DFT results

[r2SCAN+D3(BJ)] antimony selenobromide (space group P3m1): mean atomic volume = 30 Å³/atom
[PET-OMAD-S (machine-learned potential)] MgSnSe2 (space group P4/nmm): mean atomic volume = 24 Å³/atom